Computed values

r2SCAN run on CaTi2SnO6 in Amm2 finished: na = 2.263, refractive index nb (E ∥ b) = 2.283, n (E ∥ c) = 2.207
r2SCAN and r2SCAN+rVV10 run on W3MoTe2Se6 in P-6m2 finished: ordinary refractive index = 4.014, n (E ∥ c) = 2.613
r2SCAN and r2SCAN+rVV10 run on BaTe3 in #113 finished: ordinary refractive index = 3.251, n (E ∥ c) = 3.554
r2SCAN run on KIO3 in #146 finished: ordinary refractive index = 1.845, n (E ∥ c) = 1.725 [lab value: KIO3 (triclinic, P1): refractive index 1.7 (single crystal, at 500 nm, least principal value), refractive index 1.828 (single crystal, at 500 nm, middle principal value)]
r2SCAN run on ZrTiO4 in #1 finished: RI for light linearly polarised in the direction θ = 86° (from z), φ = 95° (from x) = 2.272, RI for light linearly polarised in the direction θ = 23° (from z), φ = −164° (from x) = 2.387, RI for light linearly polarised in the direction θ = 67° (from z), φ = 3° (from x) = 2.420
r2SCAN run on Sc3TaO7 in #20 finished: na = 2.177, refractive index nb (E ∥ b) = 2.196, n (E ∥ c) = 2.122
r2SCAN and r2SCAN+rVV10 run on BaAu2SiSe4 in I222 finished: na = 2.772, refractive index nb (E ∥ b) = 2.583, n (E ∥ c) = 2.476
r2SCAN run on AgIn5Se8 in #111 finished: ordinary refractive index = 2.712, n (E ∥ c) = 2.701
r2SCAN run on Ca3Ga3SbSi2O14 in #150 finished: ordinary refractive index = 1.762, n (E ∥ c) = 1.790
r2SCAN and r2SCAN+rVV10 run on AlPS4 in P-42c finished: ordinary refractive index = 2.047, n (E ∥ c) = 2.008
r2SCAN and r2SCAN+rVV10 run on ZnInAlSe4 in #82 finished: ordinary refractive index = 2.498, n (E ∥ c) = 2.493
r2SCAN run on SrCa3Sn4O12 in #6 finished: refractive index nb (E ∥ b) = 1.983, RI for light linearly polarised in the direction θ = 70° (from z), φ = 0° (from x) = 1.990, RI for light linearly polarised in the direction θ = 20° (from z), φ = 180° (from x) = 1.993
r2SCAN run on SrAg2SiSeS3 in #1 finished: RI for light linearly polarised in the direction θ = 55° (from z), φ = −32° (from x) = 2.314, RI for light linearly polarised in the direction θ = 35° (from z), φ = 150° (from x) = 2.467, RI for light linearly polarised in the direction θ = 89° (from z), φ = 58° (from x) = 2.537
r2SCAN run on Bi2OSe2 in #36 finished: na = 3.736, refractive index nb (E ∥ b) = 3.479, n (E ∥ c) = 3.261
r2SCAN run on LaAgNb2O7 in #119 finished: ordinary refractive index = 2.172, n (E ∥ c) = 2.184
r2SCAN run on InSe3 in P1 finished: RI for light linearly polarised in the direction θ = 63° (from z), φ = 119° (from x) = 2.730, RI for light linearly polarised in the direction θ = 82° (from z), φ = −147° (from x) = 2.889, RI for light linearly polarised in the direction θ = 28° (from z), φ = −42° (from x) = 3.132